PBEsol gives the Mo vacancy on Si-terminated C11b MoSi2(101) (ideal cut, lowest-energy termination) (remark: the same calculation in r2SCAN missed its lab check on pure metals' adatoms; its lowest form is Si vacancy plus Si on Mo's site; a lower path may exist; may depend on the cell's size; may not be converged with the cell's size; this ideal face wouldn't be stable in equilibrium) a diffusion barrier across [010] measured from the lowest-energy metastable state on the pathway of 3.53 eV.